DFT results

Formula, Case, Method, Remark, Shortest adsorbate–surface Mo–Ta distance [Å]
MoF6 adsorbed on θ-TaN(0001) terminated by a complete layer of NH at the sites of the next N, "adsorbed as the whole molecule, 1.12 per square nanometre", rev-vdW-DF2, an idealized termination; a bond of the surface opens, 2.66